DFT results

## Cl3FrTl, (110)-oriented slab, thickness ≈ 8 Å, F substituted for the outermost Cl
HSE06 results
ionization energy: 6.62 eV

## SSn3Zr5 (space group P63/mcm), Vac_S^× defect, vs. pure elements, 36 atoms/cell
r2SCAN results
formation energy: 2.87 eV

## HgMg2S2Te (space group P3m1)
r2SCAN+D3(BJ) results
hole mass (harmonic mean over directions): 0.255 m_e

## CoMg6Sn2 (space group P-62m), Au_Mg defect (13-fold site), 1 of 18 replaced
HSE06 results
density of states within about 0.4 eV of the Fermi level: 0.280 states/eV per atom

## AlCoMn2 (space group F-43m), Zn_Al defect, x_Zn = 25%
PBEsol results
remark: doubtful: the moment doesn't fit the electron count, so bands are partly filled on this k-mesh
net spin moment of the cell: 7.24 μB
largest spin moment on one atom: 2.515 μB

## ordered BaZnSi0.5Sn0.5(11-20) slab (space group P-6m2), thickness t = 9.0 Å
HSE06 results
ionization energy: 3.34 eV

## CuBr2 (cupric bromide) (space group C2/m), isolated sheet, 2 layers thick
rev-vdW-DF2 results
mean distance to the nearest neighbour: 2.418 Å
height between the outermost atoms: 8.904 Å
mean spacing of the layers: 5.936 Å

## N4Ta2TiW (space group P3m1), Pb_Ta defect (site 1 of 2), 1 of 8 replaced
HSE06 results
density of states within about 0.4 eV of the Fermi level: 0.177 states/eV per atom

## Fe2O3 (iron(III) oxide) (space group R-3c), F_O defect, x_F = 4.17%
r2SCAN results
remark: doubtful: the cells may be in different spin or electronic states, so their differences needn't come from the stated change
net spin moment of the cell: 79 μB

## Al4Cu3Mn (space group P4/mmm)
PBEsol results
density of states within about 0.4 eV of the Fermi level: 0.434 states/eV per atom
spin polarisation near the Fermi level: -35.23 %
largest spin moment on one atom: 1.273 μB

## BIn2P3 (space group I-4m2), Fe_In defect, 1 of 10 replaced
mBEEF results
remark: doubtful
net spin moment of the cell: 1 μB

## Lu2Ge2O7 (lutetium pyrogermanate) (space group C2/m)
HSE06 results
lattice constant a: 6.863 Å
lattice constant b: 9.040 Å
lattice constant c: 4.960 Å
density: 6.710 g/cm³
mean distance to the nearest neighbour: 1.828 Å
β of the conventional cell: 102.5 °

## FeNiPt(001) slab (space group C2), thickness t = 10.6 Å
PBEsol results
density of states within about 0.2 eV of the Fermi level: 0.976 states/eV per atom
spin polarisation near the Fermi level: -49.26 %
largest spin moment on one atom: 3.026 μB

## Al5Co4Nb (space group P4/mmm), Co_Al^× defect (site 1 of 3), 40-atom supercell
mBEEF results
density of states within about 0.4 eV of the Fermi level: 0.410 states/eV per atom
spin polarisation near the Fermi level: 30.90 %
net spin moment of the cell: 9.287 μB
largest spin moment on one atom: 2.120 μB

## Mn3S2Sn2 (space group R-3m), Vac_Sn^× defect (6-fold site), 28-atom supercell
PBEsol results
mean outward shift of the defect site's first shell of neighbours: 0.092 Å
largest shift of a host atom: 0.107 Å

## CCrMo (space group P3m1)
HSE06 results
density of states within about 0.2 eV of the Fermi level: 0.457 states/eV per atom
mean Fermi velocity: 5.881 10⁵ m/s